hexagonal PbTiN₂ [P6̄m2]; SevenNet-l3i5 (machine-learned potential); formation enthalpy -0.02 eV atom⁻¹